Simulation summary

| Compound | Space group | Case | Functional | Remark | Result |
|---|---|---|---|---|---|
| InGaZnO₄ | P2/m | Naᵢ diffusion, with its cations ordered, path: the lowest for long-range travel along one line, charge +1 | PBEsol | not checked against measurements | migration barrier 0.74 eV |
| fcc Rh(111)/O/fcc Rh(111) junction with 7.1 O atoms per nm² | - | aligned leads with parallel close-packed rows, layers given bottom to top | PBEsol + Landauer transport | the same calculation in r2SCAN missed its lab check on sharp joins of pure metals; an idealized interface; a lower structure may exist | specific resistance 0.319 fΩ m²; mean electron reflection probability 40.8 %; Landauer conductance per area 1.282 ×10¹⁵ S/m² |
| α-cristobalite SiO2(101) with 4.9 single silanols per nm² | - | reaction O-SiH3* + H2O2 → O-SiH2(OH)* + H2O (oxidant's insertion; following O-H* + SiH3(NiPr2) → O-SiH3* + HNiPr2; the grafted Si is bonded to one O of the surface), 1.63 nm² cell | r²SCAN+rVV10 | not checked against measurements | activation barrier (from an intermediate) 1.44 eV; transition-state energy (relative to the separated reactants) -0.03 eV; reverse barrier (from an intermediate) 5.51 eV |
| Mo(110) (clean surface) | - | reaction Ru(tmm)(CO)3 → Ru(tmm)(CO)2* + CO* (Ru(tmm)(CO)3 = tricarbonyl(trimethylenemethane)ruthenium) at a full inhibitor layer of acetic acid (bound by AcOH → C2H3O* + O* + ½ H2; 3.9 per nm²), in-plane cell area 1.54 nm² | rev-vdW-DF2//r²SCAN+rVV10 | not checked against measurements | reaction energy (from the separated reactants to the adsorbed products) -0.38 eV |
| bare monoclinic HfO2(-111) | - | surface Hf atom (bonded to 6 O, and to Br of the adsorbate; 1.1 Å below the adsorbate-free surface's top heavy atom) beside intact adsorbed HBr, coverage 0.76 per nm² | r²SCAN ΔSCF on r²SCAN+rVV10 geometries | its lab check passed, but had no case like this; at best metastable, as a reacted form is lower; less sure for a transition metal in a compound | core-level Hf 4f7/2 binding-energy shift (relative to the substrate's own line) 0.28 eV; initial-state part of the Hf 4f7/2 shift (relative to the substrate's own line) 0.23 eV; final-state (screening) part of the Hf 4f7/2 shift (relative to the substrate's own line) 0.05 eV |
| 1,3-dimethylimidazol-2-ylidene adsorbed on 4H-SiC(0001), with one OH on each top Si atom | - | non-dissociative adsorption, θ = 1.02 nm⁻² | RPBE-D3//r²SCAN+rVV10 | not checked against measurements; an idealized termination; at best metastable, as a reacted form is lower in r2SCAN+rVV10 | adsorption energy (negative if bound) -0.65 eV |
| single Rh atom on free-standing ML 1H-WS₂ with one empty S column | - | at its adsorption site | r²SCAN+rVV10 | - | Bader charge of Rh -0.13 e; Hirshfeld moment of Rh 0.81 μB; net spin moment 1 μB; shortest Rh-W distance 2.59 Å |
| isolated S atom on suspended monolayer h-BN with one N monovacancy | - | the relaxed defect's two sides differ, and one is called the upper, where it lands from above | rev-vdW-DF2 on r²SCAN+rVV10 geometries | - | net spin moment 1 μB |
| C | Fd-3m | shear displacement of 1/2[1-10] across the (111) slip plane, on the shuffle plane, electron density n_e = 10×10²⁰ /cm³ (free carriers) | HSE06 on r²SCAN geometries | not checked against measurements; an electronic state is unsure | unstable stacking fault energy (relaxed only along the normal) 9022 mJ/m² |
| polar orthorhombic (Pca21) Hf0.25Zr0.75O2 with Sr on 3.12% of the cation sites and compensating vacancies on 1.56% of the O sites | - | stress-free, one quasi-random Zr24Hf7SrO63 cell | r²SCAN+rVV10 | not checked against measurements | Hill bulk modulus 205 GPa; Hill shear modulus 104 GPa |
| reaction TaF₅* + AlH₃* → AlH₃F* + TaF₄* on the Al-terminated Al₃Ta(110) surface | - | - | optB88-vdW//rev-vdW-DF2 | this method puts whole depositions too far uphill | reaction energy (each species adsorbed separately) -0.10 eV |
| beta-Si₃N₄ | - | Cr substitutional on Si, charge +1, spin 1/2, about Cs symmetry, nucleus: Si with 4 N at 1.72 to 1.76 Å, 2.96 Å from the atom with the most spin, mean of 2 alike | DD-PBE0 on HSE06 geometries | the isotropic part lacks core polarization | isotropic ²⁹Si hyperfine coupling a -19.0 MHz; axial ²⁹Si hyperfine coupling b (A∥ = a + 2b) -1.81 MHz |
| wurtzite ZnO with Mg on 66.7% of the cation sites | - | (0001) film at -1% biaxial strain, one quasi-random Mg32Zn16O48 cell, lowest unconstrained path found for polarization reversal in 48 formula units | r²SCAN+rVV10 | - | volume per cation site (at the transition state) 23.60 Å³; c/a ratio (at the transition state) 1.625; computed band gap (at the transition state) 2.93 eV |
| Al₃V | I4/mmm | randomly distributed V vacancies, DO22 structure, 6.2 defects/100 lattice sites = 25% of V positions | PBEsol | - | root-mean-square displacement of the atoms from their lattice sites 0.05 Å; largest principal strain against the perfect crystal at equal volume (in any cell, uncertain by up to 2 points) 0.4 % |
| Cl-terminated Si(100)-(2×1), one Cl per surface dimer atom | - | reaction Mo(CO)6 → Mo(CO)5* + CO, supercell area 1.18 nm², p_gas = 10 Pa | transition-state theory on r²SCAN+rVV10 | not checked against measurements | Arrhenius activation energy of desorption of the gaseous product (250 °C) 0.04 eV; log10 of the prefactor of desorption of the gaseous product in s⁻¹ (250 °C) 13.4; log10 of the rate constant of desorption of the gaseous product in s⁻¹ (250 °C) 13.0 |
| Ru(0001) (clean surface) | - | tricarbonyl(trimethylenemethane)ruthenium adsorbed on a full inhibitor layer of 1,2,4-triazole (bound by triazole → C2H3N3*; 3.8 per nm²), in-plane cell area 1.57 nm² | transition-state theory on optB88-vdW//r²SCAN+rVV10 | not checked against measurements; the adsorbed precursor has a lower state, perhaps behind a barrier; with estimated vibrations | Arrhenius activation energy of molecular desorption (250 °C) 0.67 eV; log10 of the rate constant of molecular desorption in s⁻¹ (150 °C) 9.5; log10 of the rate constant of molecular desorption in s⁻¹ (250 °C) 11.1; log10 of the rate constant of molecular desorption in s⁻¹ (350 °C) 12.1 |